Simulation summary

Within r2SCAN meta-GGA, TaNbCr2Mo8 (C2/m) is found to have a volume of 15.3 A^3/atom.
Within DFT (PBEsol), a CdZn₄Se₂Te₃(010) slab (Cm, No. 8) (6.3 Å film) is found to have an ionization potential of 5.38 eV.